DFT results

crystal	symmetry	functional	k (film, λ = 365 nm)	film n at 365 nm
NdPd2Ag3	Imm2, orthorhombic	r2SCAN, with independent particles	2.25	1.82